DFT results

orthorhombic Ge2NbNi2W in Pmn21, No. 31 / r2SCAN-L (remark: doubtful: it includes the strain energy of another functional's geometry) / ΔH_mix relative to NbNiGe (Pnma) and WNiGe (Pnma) -11.93 meV per atom
MnGaGe in P4/nmm, Re substituting for Mn, 1 in 8 / LDA (remark: doubtful: it includes the strain energy of another functional's geometry) / ΔE_sub -0.43 eV